Calculated properties

[PET-OMAD-S (machine-learned potential)] ordered Sn₀.₅Ge₀.₅InP₂ (Fmm2, orthorhombic): volume = 23.6 Å³ per atom
[DFT-PBEsol] Mg₃Y₄Sn (R-3m, rhombohedral): volume = 25.9 Å³ per atom